Calculated properties

[r²SCAN] diamond cubic Si, defect pair of a Sn substitutional and a N interstitial defect, charge +1, Cs symmetry, local vibrational mode: the highest of 3 (remark: the structure may be metastable in r2SCAN): harmonic ¹⁴N → ¹⁵N isotope shift for the defect N atom = -24.8 cm⁻¹, Δω_harm (²⁸Si→³⁰Si, one Si at 1.71 Å from defect N) = -3.5 cm⁻¹
[r²SCAN] 4H-SiC, defect pair of a C self-interstitial and an O interstitial defect, 4H polytype, charge 0, C1 symmetry, local vibrational mode: the 3rd highest of 6, shared by the defect's C and O: ¹²C→¹³C isotope shift of the harmonic frequency for the defect's C atom = -3.9 cm⁻¹, Δω_harm (¹⁶O → ¹⁸O at the defect O) = -26.8 cm⁻¹, Δν_harm (¹²C→¹³C, one C at 1.48 Å from defect O) = -7.5 cm⁻¹
[r²SCAN] baddeleyite-type HfO₂, defect pair of C substituting for O and a H interstitial defect, charge -1, at a 4-fold site of O, C1 symmetry, local vibrational mode: the highest of 2, mainly a stretch of C-H: H→D isotope shift of the defect's harmonic vibrational frequency = -772.1 cm⁻¹, harmonic H/D frequency ratio with the defect's H replaced by D = 1.359, ¹²C→¹³C isotope shift of the harmonic frequency for the defect's C atom = -8.8 cm⁻¹